{"compound": "NaTl2MoF6", "space_group": "Fm-3m", "method": "r2SCAN+U", "site moments (Mo) [μB]": 1.74, "site moments (F) [μB]": 0.03}
{"compound": "VW2Al8", "space_group": "C2/m", "method": "DFT-r2SCAN", "site moments (V) [μB]": 0.46, "site moments (W) [μB]": 0.11}
{"compound": "Sr4SnRuO8", "space_group": "P4/mmm", "method": "DFT-r2SCAN", "site moments (Ru) [μB]": 1.15}
{"compound": "PuOCl2", "space_group": "Immm", "method": "r2SCAN+rVV10", "site moments (Pu) [μB]": 3.44, "site moments (O) [μB]": -0.12}